First-principles data

When a Cu atom occupying a Pt lattice site (CuPt) (next to 4 Pd and 8 Pt) in MoPt$_{6}$Pd (#123) (substituted fraction x = 1/24) is calculated with r2SCAN+rVV10, the ΔE$_{sub}$ is 0.18 eV.